Calculated properties

[RPBE on rescaled r2SCAN geometries] Ag (Fm-3m), freestanding 1.19 nm thick membrane with (111) surface orientation, made, thickness: 5 atomic layers, adsorbate: H (ordered, top side only), coverage: 6.9 atoms/nm² (remark: not checked against measurements): surface binding energy per adsorbed H atom with respect to ½ H2 (negative if favourable, not ZPE-corrected) = 0.33 eV